Simulation summary

crystal, symmetry, system, method, remark, enthalpy relative to the C2/c phase [meV/atom]
AsS, Cmc21, at 4.5 GPa, r²SCAN, doubtful: it includes the strain energy of another functional's geometry, 225.1